Calculated properties

Si(111) with a HfSi₂ overlayer | DFT-r2SCAN | interface energy: 1.24 J m-2
Si(111) with a Ni overlayer | DFT-r2SCAN | interface energy: -1.68 J m-2
Ga₂AsSb(001) with a Pt overlayer | DFT-r2SCAN | interface energy: -1.03 J m-2
Hf2Si on Ge(110) | DFT-r2SCAN | interface energy: 0.627 J m-2
BAs(110) with a Mo overlayer | DFT-r2SCAN | interface energy: 1.84 J m-2
Si(001) with a CoSi overlayer, with Al segregated at the interface | DFT-r2SCAN | interface energy: 1.49 J m-2
CdS(101̄0) with a Bi overlayer | DFT-r2SCAN | interface energy: 0.492 J m-2
AlP(001) with an Y₃Si₅ overlayer | DFT-r2SCAN | interface energy: 0.286 J m-2
Sc on AlSb(001) | DFT-r2SCAN | interface energy: -1.19 J m-2
InAlAs₂(110) with a Pt overlayer | DFT-r2SCAN | interface energy: -0.953 J m-2
ZnTe(110) with a HfSi₂ overlayer | DFT-r2SCAN | interface energy: 0.661 J m-2
TiB2 on ZnTe(110) | DFT-r2SCAN | interface energy: 2.20 J m-2